r2SCAN gives Au in an interstitial position (Au_i) in orthorhombic Zn3HgO4 (Pmn2_1) an effective volume of one added gold atom of 23.3 Å³ and a change in total magnetic moment of the cell on adding one Au atom of 0.00 μ_B.
r2SCAN gives Au in an interstitial position (Au_i) in tetragonal In2MgGeN4 (I-42m) an effective volume of one added gold atom of 23.8 Å³ and a change in total magnetic moment of the cell on adding one Au atom of 0.00 μ_B.